{"compound": "cubic GaNiP", "space_group": "#216", "method": "DFT-HSE06", "remark": "doubtful: it includes the strain energy of another functional's geometry", "ΔE_f [eV atom⁻¹]": -0.35}
{"compound": "hexagonal GeNiTa", "space_group": "#187", "method": "r2SCAN+rVV10", "remark": "doubtful: it includes the strain energy of another functional's geometry", "ΔE_f [eV atom⁻¹]": -0.31}
{"compound": "Si2Ge3C", "space_group": "Cm", "method": "r2SCAN+SOC", "ΔE_f [eV atom⁻¹]": 0.21}
{"compound": "CaAlF6", "space_group": "Fm-3m", "method": "RPA@r2SCAN", "ΔE_f [eV atom⁻¹]": -3.30}
{"compound": "orthorhombic PtTi₄Zn", "space_group": "#65", "method": "TM", "remark": "doubtful: it includes the strain energy of another functional's geometry", "ΔE_f [eV atom⁻¹]": -0.42}
{"compound": "Ru3PdAl4", "space_group": "Im-3m", "method": "DFT-r2SCAN", "ΔE_f [eV atom⁻¹]": -0.83}
{"compound": "trigonal CGa₂NTi₄", "space_group": "#164", "method": "DFT-r2SCAN", "ΔE_f [eV atom⁻¹]": -1.11}
{"compound": "YTi2AlC", "space_group": "P4/mmm", "method": "DFT (LDA)", "ΔE_f [eV atom⁻¹]": -0.44}
{"compound": "tetragonal Ag₂Hf₃Pd", "space_group": "#123", "method": "DFT-PBEsol", "ΔE_f [eV atom⁻¹]": -0.17}
{"compound": "rhombohedral IrV₃Zr₂", "space_group": "#166", "method": "MS-PBEl", "ΔE_f [eV atom⁻¹]": -0.47}
{"compound": "La6SnPbO4", "space_group": "Cmmm", "method": "DFT (LDA)", "remark": "doubtful: it includes the strain energy of another functional's geometry", "ΔE_f [eV atom⁻¹]": -2.40}
{"compound": "GeSb3", "space_group": "R-3m", "method": "DFT-PBEsol", "ΔE_f [eV atom⁻¹]": 0.08}
{"compound": "LaIrAl", "space_group": "P-62m", "method": "SevenNet-0 (machine-learned potential)", "ΔE_f [eV atom⁻¹]": -0.85}
{"compound": "HfZrGe2As2", "space_group": "P4mm", "method": "DFT-PBEsol", "ΔE_f [eV atom⁻¹]": -0.77}
{"compound": "monoclinic yttrium(III) selenide", "space_group": "#15", "method": "optB86b-vdW", "remark": "doubtful: it includes the strain energy of another functional's geometry", "ΔE_f [eV atom⁻¹]": -1.92}
{"compound": "Pb2SiC3", "space_group": "P3m1", "method": "rev-vdW-DF2", "remark": "doubtful: it includes the strain energy of another functional's geometry", "ΔE_f [eV atom⁻¹]": 1.14}
{"compound": "MoNi2Si2", "space_group": "P4/mbm", "method": "SOGGA11", "ΔE_f [eV atom⁻¹]": -0.29}
{"compound": "orthorhombic Na₂Pd₃Se₄", "space_group": "#69", "method": "DFT-r2SCAN", "ΔE_f [eV atom⁻¹]": -0.66}
{"compound": "MgIn2GeN4", "space_group": "I-42m", "method": "DFT-r2SCAN", "ΔE_f [eV atom⁻¹]": -0.38}
{"compound": "rhombohedral Ga₇P₂Sb₅", "space_group": "#160", "method": "PET-MAD-S 1.6+D3(BJ) (machine-learned potential)", "ΔE_f [eV atom⁻¹]": -0.23}
{"compound": "monoclinic BIn₂NP₂", "space_group": "#8", "method": "PET-OMat-S (machine-learned potential)", "ΔE_f [eV atom⁻¹]": -0.09}
{"compound": "cubic CoGaNi₂", "space_group": "#216", "method": "SevenNet-l3i5 (machine-learned potential)", "ΔE_f [eV atom⁻¹]": -0.19}
{"compound": "trigonal Rb₄SSe₃", "space_group": "#156", "method": "DFT (LDA)", "ΔE_f [eV atom⁻¹]": -0.95}
{"compound": "rhombohedral In₅P₂Sb₃", "space_group": "#160", "method": "r2SCAN+rVV10", "ΔE_f [eV atom⁻¹]": -0.20}
{"compound": "trigonal GeSSb₄Te₆", "space_group": "#164", "method": "DFT (LDA)", "remark": "doubtful: it includes the strain energy of another functional's geometry", "ΔE_f [eV atom⁻¹]": -0.14}
{"compound": "tetragonal MgPt₂ScY", "space_group": "#119", "method": "DFT-HSE06", "ΔE_f [eV atom⁻¹]": -1.07}
{"compound": "SnHfO3", "space_group": "P21/m", "method": "DFT (LDA)", "remark": "doubtful: it includes the strain energy of another functional's geometry", "ΔE_f [eV atom⁻¹]": -2.95}
{"compound": "hexagonal RbS₂Sc", "space_group": "#194", "method": "TM", "ΔE_f [eV atom⁻¹]": -1.86}
{"compound": "tetragonal NiSc₂Tl", "space_group": "#123", "method": "DFT-PBEsol", "ΔE_f [eV atom⁻¹]": -0.43}
{"compound": "orthorhombic CaCs₂Te₂", "space_group": "#72", "method": "optB88-vdW", "ΔE_f [eV atom⁻¹]": -1.38}
{"compound": "triclinic Al₂BaCd₃Si₂SrZn", "space_group": "#1", "method": "DFT-HSE06", "ΔE_f [eV atom⁻¹]": -0.27}
{"compound": "orthorhombic CoCu₂Se₄Si", "space_group": "#42", "method": "DFT-r2SCAN", "remark": "doubtful: it includes the strain energy of another functional's geometry", "ΔE_f [eV atom⁻¹]": -0.36}